NeW$_{54}$ (P-4m2) (NM calculation) was studied in r²SCAN, where its crystallographic density D$_{x}$ equals 18.89 g/cm3, its atomization energy per atom equals 7.61 eV per atom and its electronic DOS g(E$_{F}$) equals 0.431 per eV per atom.
Within r2SCAN+rVV10, BiIn$_{3}$Te$_{2}$ (bismuth indium telluride) (P3m1) is found to have a bulk elastic modulus of 26 GPa.
Within HSE, BaNd$_{2}$ZnO$_{5}$ (barium neodymium zinc oxide) (I4/mcm) (remark: 4f levels left out) is found to have a theoretical band gap of 4.5 eV.
NbRbOI$_{4}$ (C2) was studied in r2SCAN+rVV10 (remark: no self-trapped carrier was found), where its E$_{ST}$ (electron) equals 0.00 eV and its electron self-trapping energy at a metal or metalloid site equals 0.00 eV.
PbBe$_{15}$Ge$_{16}$P$_{32}$ (P-4) was studied in HSE, where its theoretical band gap equals 0.0 eV.
A (310) slab of Zr-Pd compound Zr$_{2}$Pd (I4/mcm) was studied in r2SCAN+rVV10, where its surface energy equals 2.0 J m-2.
Within r²SCAN, the Fe-Ga compound Fe$_{5}$Ga (C2/m) is found to have a theoretical band gap of 0.0 eV.
Within r²SCAN, a (110) slab of KLiTiO$_{3}$ (potassium lithium titanium oxide) (C2/c) is found to have a VBM depth below vacuum of 5.0 eV.
As measured, MgSe (zinc blende, F-43m) has a band gap of 4.05 eV (300 K). wurtzite magnesium selenide (atoms: as cut) was studied in DD-RSH-CAM, where its theoretical E$_{g}$ (DD-RSH-CAM) equals 4.75 eV.
A (211) slab of Ta$_{3}$Ga$_{2}$N (tantalum gallium nitride) (P4$_{1}$32) was studied in GGA-PBEsol, where its surface energy equals 2.2 J m-2.
In the lab, In2Li2SiSe6 (Cc) shows a density of 4.489 g/cm³ (monoclinic, from X-ray cell). In$_{2}$Li$_{2}$SiSe$_{6}$ (Cc) was studied in r2SCAN+rVV10, where its crystallographic density D$_{x}$ equals 4.47 g/cm3, its formation energy ΔE$_{cp}$ relative to the most competing phases equals -10 meV atom⁻¹ and its atomization energy per atom equals 3.57 eV per atom.
In the lab, Na3BN2 (P21/c) shows a density of 2.1 g/cm³ (monoclinic). Within r²SCAN, Na3BN2 (P21/c) is found to have a crystallographic density D$_{x}$ of 2.19 g/cm3, a formation energy ΔE$_{cp}$ relative to the most competing phases of -151 meV atom⁻¹ and an atomization energy per atom of 3.81 eV per atom.